Computed values

In1 S2 Sc1 [R-3m] by HSE06 → lattice constant a 3.755 Å, lattice constant c 22.38 Å, density 4.082 g/cm³, mean distance to the nearest neighbour 2.737 Å, shortest distance between two atoms 2.595 Å
Ge1 Ni3 Pd2 Ru1 Si2 [Amm2] by HSE06 → density of states within about 0.4 eV of the Fermi level 0.310 states/eV per atom
Cl3 K1 Mn1 [P4/mbm] by PET-OMat-S (machine-learned potential) (remark: not the ground state) → volume 25 Å³ per atom
S1 Si1 Te1 [C2] by r2SCAN+D4 (remark: doubtful: it includes the strain energy of another functional's geometry) → energy of mixing from SiS2 and SiTe2 in the Ibam structure 32.61 meV/atom
Fe1 Ge1 Mn1 (010) surface [Pmmn], 3.8 Å thick film by HSE12s → largest spin moment on one atom 4.446 μB
BeGeAs2 [I-42d], Se substituting for As, 1 in 20 by MS0 (remark: doubtful: it includes the strain energy of another functional's geometry) → substitution energy 0.8 eV
Al2 Cu3 Ti1 [P6_3/mmc] by EAM (force field) (remark: doubtful: it relaxed to a cell whose proportions differ from the given one's by over 8%; without LO-TO splitting) → highest zone-center phonon frequency 276 cm⁻¹
Al1 Co2 Fe1 [I4/mmm] by r2SCAN → net magnetic moment 1.3 μB per atom [observed: Al1 Co2 Fe1 (Fm-3m): saturation moment per atom = 1.24 μB (bulk)]